Compound & Space group & System & Functional & Remark & Result \\
\hline
P2V & C2/m, #12 & +1.6% uniaxial strain parallel to [001] & HSE06 & - & calculated E_gap 0.00 eV \\
YCrSi & P4/nmm & - & PBEsol & not the ground state; doubtful & atomic volume 17.5 Å3/atom \\